Calculated properties

According to DFT (PBEsol), the Ru-Ni-Al compound RuNi3Al4 (Im-3m) has a bulk modulus K of 185 GPa.
According to PET-OMat-S+D3(BJ) (machine-learned potential), Br5 Rb2 S1 Ta1 (I4mm) has a bulk modulus K of 15 GPa.
According to SevenNet-l3i5 (machine-learned potential), Ag8SnGe3 (silver tin germanide) (P1) has a bulk modulus K of 79 GPa.
According to MACE-MPA-0 (machine-learned potential), Pb2MgSnTe4 (lead magnesium tin telluride) (R-3m) has a bulk modulus K of 40 GPa.
At the MACE-MPA-0 (machine-learned potential) level, MgSi4 (I4/m) shows a bulk modulus K of 71 GPa.
According to DFT (PBEsol), CuAu3In8 (Pm-3m) has a bulk modulus K of 72 GPa.
At the PET-OMAD-S (machine-learned potential) level, Ba3 S1 Te2 (P-3m1) shows a bulk modulus K of 34 GPa.
According to DFT (PBEsol), MgW2Si2 (magnesium tungsten silicide) (P4/mbm) has a bulk modulus K of 192 GPa.